* Ti2NbTaC3 (space group R3m, no. 160): WC (remark: doubtful: it includes the strain energy of another functional's geometry) formation energy -0.8 eV/atom
* FeB2 (space group Pmmn, no. 59): RPA@PBEsol (remark: doubtful: it includes the strain energy of another functional's geometry) formation energy -0.2 eV/atom
* TiCdO3 (space group R3c, no. 161): r2SCAN+D3(BJ) formation energy -2.5 eV/atom [measured: TiCdO3 (phase not stated): formation enthalpy = -1231.8 kJ/mol, or -2.5535 eV/atom (298 K)]
* InV4GeN2 (space group P-6m2, no. 187): MS-B86bl (remark: doubtful: it includes the strain energy of another functional's geometry) formation energy -0.6 eV/atom
* AlPTe3Se (space group P1, no. 1): DFT (PBEsol) formation energy -0.1 eV/atom
* ZrLu3O (space group Pm-3m, no. 221): hybrid DFT (HSE06) (remark: doubtful: it includes the strain energy of another functional's geometry) formation energy -1.0 eV/atom
* Heusler TiCo2Mn (space group Fm-3m, no. 225): PET-OMat-S (machine-learned potential) formation energy -0.3 eV/atom
* Cu3Ta (space group P4/mmm, no. 123): TM formation energy 0.4 eV/atom
* Zn2CdMgTe4 (space group P-4m2, no. 115): hybrid DFT (HSE06) (remark: doubtful: it includes the strain energy of another functional's geometry) formation energy -0.7 eV/atom
* GeTa3C3Sn (space group Amm2, no. 38): DFT (PBEsol) formation energy 0.4 eV/atom
* Cu2Pt2AsPS4 (space group Cm, no. 8): PET-MAD-S 1.6 (machine-learned potential) formation energy -0.5 eV/atom
* Cu2Ge2STe3 (space group R3m, no. 160): N12 formation energy 0.0 eV/atom
* SiTe2F5 (space group C2/m, no. 12): HSE06+D3(BJ) (remark: doubtful: it includes the strain energy of another functional's geometry) formation energy -2.3 eV/atom
* YRuAl (space group P-6m2): DFT (PBEsol) formation energy -0.4 eV/atom
* Nb3TaC2Se4 (space group Cm, no. 8): MACE-MPA-0 (machine-learned potential) (remark: doubtful: it includes the strain energy of another functional's geometry) formation energy -0.8 eV/atom
* InCuAgSc (space group F-43m, no. 216): AM05 formation energy -0.3 eV/atom
* AuGa2InAs4 (space group Pmm2, no. 25): DFT (PBEsol) formation energy -0.1 eV/atom
* CuAuTiMg (space group F-43m, no. 216): DFT (PBEsol) formation energy -0.3 eV/atom
* Cu3TaTi4 (space group P4/mmm, no. 123): DFT (PBEsol) formation energy 0.0 eV/atom
* Cd5SnSe5Te (space group P3m1, no. 156): OFR2 (remark: doubtful: it includes the strain energy of another functional's geometry) formation energy -0.5 eV/atom
* paraelectric Al2BaO4: PBEsol+D3(BJ) formation energy -3.2 eV/atom [measured: Al2BaO4 (P63): formation enthalpy = -2326 kJ/mol]
* ScGeSbS4 (space group R3m, no. 160): MS2 (remark: doubtful: it includes the strain energy of another functional's geometry) formation energy -0.8 eV/atom
* GaAgFr2F6 (space group Fm-3m, no. 225): DFT (r2SCAN) formation energy -2.7 eV/atom
* PdPt2Cr (space group P4/mmm, no. 123): MACE-MPA-0 (machine-learned potential) formation energy -0.2 eV/atom